First-principles data

According to revPBE, a two-dimensional structure of VOBr (biaxially strained in plane by +1%) has an electron work function of 5.1 eV.
According to SevenNet-l3i5 (machine-learned potential), cubic Tl₂AgTiF₆ (Fm-3m) has a min. optical phonon freq. at Γ (imag. as negative) of -65.02 1/cm.
At the GGA-PBE level, cubic LiEr₄Fe (F-43m) shows a lattice constant a of 13.35 Å.
According to GGA-PBEsol, L12 Ni₃Al has a min. optical phonon freq. at Γ (imag. as negative) of 212.8 1/cm.